CdInPS (P3m1), temperature: 300 / Boltzmann equation in PET-MAD, on a structure that the potential relaxed and DFT didn't / mean lattice thermal conductivity at 300 K by the Boltzmann equation in a learned potential 18.70 W/(m K) / lattice thermal conductivity in its best direction at 300 K by the Boltzmann equation in a learned potential 18.96 W/(m K) / lattice thermal conductivity in its worst direction at 300 K by the Boltzmann equation in a learned potential 18.19 W/(m K) / ratio of the best direction's lattice thermal conductivity to the worst's at 300 K by the Boltzmann equation in a learned potential 1.04 / mean lattice thermal conductivity with one isotope of each element at 300 K by the Boltzmann equation in a learned potential 19.29 W/(m K) / mean width of the phonons, as a share of their frequency, at 300 K by the Boltzmann equation in a learned potential 0.67 %
hexagonal SrNd3Te4 (P63mc, No. 186) / r2SCAN meta-GGA (remark: 4f levels left out) / calculated band gap 0.00 eV
orthorhombic CsCo2As2 (001) surface (Amm2, No. 38), no spin / r2SCAN meta-GGA / surface energy 0.14 J/m²
In3AlN4 (I-42m) / r²SCAN+rVV10 / energy of formation -0.50 eV per atom
monoclinic Pt2GaSbS2 (P21, No. 4), gap: G0W0, wavelength: 248, thickness: 500 / r²SCAN with independent particles and G0W0's gap, where absorption reaches 1 per μm (remark: by direct transitions alone, 0.56 eV above the indirect gap) / photon energy at which absorption reaches 1 per μm 0.98 eV
monoclinic Cs2RbKHf2Mo2N8 (P21, No. 4) / HSE06 hybrid DFT / net moment 0.00 μB per atom
AuRhO2 (R-3m) / r2SCAN meta-GGA / net moment 0.00 μB per atom
ScZn3 (Pm-3m), (211) surface / r2SCAN meta-GGA / work function 3.49 eV
trigonal GaAsHI (P3m1, No. 156) / r²SCAN with independent particles and HSE06's gap, where absorption reaches 1 per μm / photon energy at which absorption reaches 1 per μm 1.10 eV
rhombohedral Cu3Au3Ta2Te8 (R3m, No. 160), temperature: 600, bands: hse06, carriers: electrons, doping: 19 / strained cells' stresses (r²SCAN) / longitudinal modulus, as AMSET was given it 57 GPa
trigonal YSiAsO6 (2-1-12) surface (P312, No. 149) / r2SCAN meta-GGA / surface energy 1.30 J/m²
orthorhombic Zn2BeSe3 (Cmc21, No. 36) / DD-RSH-CAM with spin-orbit coupling / calculated excess of the least direct gap over the band gap by DD-RSH-CAM 0.00 eV